Computed values

compound & case & theory & remark & result \\
\hline
clean NiAl(110) slab & surface Al atom (bonded to 6 Ni and 4 Al, and to F of the adsorbate; 0.1 Å above the adsorbate-free surface's top heavy atom; one of 2 alike) beside reacted XeF2 (split into Xe (with no bond to the surface) and 2 × F (on Al)), coverage 1.08 per nm² & PBEsol ΔSCF on r²SCAN+rVV10 geometries & its lab check passed, but had no case like this; its calibration, in a metal, may not carry over; other products may be lower & Al 2p3/2 core-level binding energy relative to E$_F$ (calibrated against one experimental peak) 72.95 eV \\
am-Al$_2$O$_3$ with a surface F concentration of 7.2 at./nm² & surface Al atom (bonded to F and 4 O, and to F of the adsorbate; 3.5 Å below the adsorbate-free surface's top heavy atom) beside reacted NF3 (split into NO (with O from the slab, with no bond to the surface) and 3 × F (on Al)), coverage 0.90 per nm² & HSE06 ΔSCF on r²SCAN+rVV10 geometries & its lab check passed, but had no case like this; one small patch, and a learned potential made the glass; the surface is metastable, as it has a lower form; its calibration, in a metal, may not carry over; other products may be lower & binding energy E$_b$ of the aluminum 2p3/2 level with respect to the vacuum level of the surface without adsorbates (calibrated to one measured line) 81.67 eV \\
bare RuAl(110) & surface Al atom (bonded to 6 Ru and 4 Al, and to W of the adsorbate; 0.1 Å below the adsorbate-free surface's top heavy atom; one of 2 alike) beside reacted WCl6 (split into Cl4W (on Al and Ru) and 2 × Cl (on Al and Ru)), coverage 1.00 per nm² & r²SCAN ΔSCF on r²SCAN+rVV10 geometries & its lab check passed, but had no case like this; its calibration, in a metal, may not carry over; other products may be lower & Al 2p3/2 core-level binding energy relative to E$_F$ (calibrated against one experimental peak) 71.98 eV \\
clean AlN(10$\bar{1}$0) slab & surface Al atom (bonded to 3 N, and to F of the adsorbate; 0.1 Å above the adsorbate-free surface's top heavy atom) beside reacted HF (split into F (on Al) and H (on N)), coverage 1.08 per nm² & PBEsol ΔSCF on r²SCAN+rVV10 geometries & its lab check passed, but had no case like this; its calibration, in a metal, may not carry over; other products may be lower & binding energy E$_b$ of the aluminum 2p3/2 level with respect to the vacuum level of the surface without adsorbates (calibrated to one measured line) 78.09 eV \\
gaseous isopropoxodimethylaluminium (AlMe2(OiPr)) & Al atom (bonded to O and 2 C), isolated molecule & HSE06 ΔSCF on r²SCAN+rVV10 geometries & its lab check passed, but lacked some of these elements; its calibration, in a metal, may not carry over & Al 2p3/2 ionization potential (IP, relative to vacuum, aligned to one experimental line) 79.43 eV \\
bare Al(111) slab & surface Al atom (bonded to 9 Al, and to Cl of the adsorbate; 0.1 Å above the adsorbate-free surface's top heavy atom; one of 2 alike) beside intact adsorbed BCl3, coverage 0.91 per nm² & r²SCAN ΔSCF on r²SCAN+rVV10 geometries & its lab check passed, but had no case like this & Al 2p3/2 core-level binding energy relative to E$_F$ (calibrated against one experimental peak) 73.01 eV; ΔE$_B$(Al 2p3/2) relative to the substrate line 0.36 eV; Al 2p3/2 XPS shift due to initial-state effects, measured from the substrate's own peak 0.41 eV; final-state term of ΔE$_B$(Al 2p3/2) relative to the substrate peak -0.05 eV \\